According to ωB97X-D3(BJ), the post-reaction complex for the gas-phase ligand metathesis ScBr3 + AlI3 → ScBr2I + AlBrI2 (singlet) has an aluminum–bromine distance for the bond that the reaction forms of 2.41 angstrom and a Mayer bond order for the aluminum–bromine bond established in the course of the reaction of 0.68.